formula; system; method; remark; result
reaction Ir(EtCp)(cod)* → Ir(cyclo[C(CHCH3)CHCHCHCH])(cod)* + H* on Ir(211) precovered with 7.7 O per nm²; 1.82 nm² cell, cod: 1,5-cyclooctadiene; harmonic transition-state theory on optB88-vdW//rev-vdW-DF2; "the same calculation in rev-vdW-DF2 missed its lab check on clean surfaces' barriers; may be too fast, as any rise to the separated fragments isn't counted"; "log₁₀ of the forward rate constant kf (s⁻¹) at 200 °C 0.4; log₁₀ of the forward rate constant kf (s⁻¹) at 300 °C 2.6; log₁₀ of the forward rate constant kf (s⁻¹) at 400 °C 4.2"
reaction Al(EtCp)I2* → AlI2* + (EtCp)* on Al/Co-terminated CoAl(110); -; harmonic transition-state theory on RPBE//rev-vdW-DF2; "a bond is so stretched that an adsorbate may be little more than its pieces; an adsorbate's ring lies on the surface, and has nearly left its metal; the program warned about an electronic state; the barrier may be far too high, as the path may not begin at the reactant's lowest pose"; "log₁₀ of the forward rate constant kf (s⁻¹) at 200 °C -1.0; log₁₀ of the forward rate constant kf (s⁻¹) at 300 °C 1.6; log₁₀ of the forward rate constant kf (s⁻¹) at 400 °C 3.4"
C2H6(a) → 2 CH3(a) over the Al/Ru-terminated RuAl(110) facet; -; harmonic transition-state theory on r2SCAN+rVV10//rev-vdW-DF2; "the same calculation in rev-vdW-DF2 missed its lab check on barriers; only an estimate, as no saddle converged; the slab's lower magnetic state isn't used"; "log₁₀ of the forward rate constant kf (s⁻¹) at 200 °C -9.9; log₁₀ of the forward rate constant kf (s⁻¹) at 300 °C -6.1; log₁₀ of the forward rate constant kf (s⁻¹) at 400 °C -3.4; lg(k_rev/s⁻¹) at 300 °C, site-normalised, unit coverages -6.3; log10 of the reactive sticking coefficient at 300 °C -17.0"
MoF6(ads) → MoF5(ads) + F(ads) on Mo(321) at a B precoverage of 16.2 nm⁻²; 1.11 nm² surface supercell; harmonic transition-state theory on rev-vdW-DF2; "this method missed its lab check on clean surfaces' barriers; the surface itself rearranges; the search may have missed a lower arrangement of the layer; DFT didn't follow the whole path; may be too fast, as any rise to the separated fragments isn't counted"; "log₁₀ of the forward rate constant kf (s⁻¹) at 200 °C 1.2; log₁₀ of the forward rate constant kf (s⁻¹) at 300 °C 3.1; log₁₀ of the forward rate constant kf (s⁻¹) at 400 °C 4.4; log10 of the reactive sticking coefficient at 300 °C 0.0"